Task: estimate the r2SCAN+rVV10//rev-vdW-DF2 result for surface decomposition of MoOI* to MoO* + I* on the Si termination of tetragonal-phase MoSi$_{2}$(112) (remark: this method puts whole depositions too far uphill).
Answer: reaction energy (each species adsorbed separately) 0.30 eV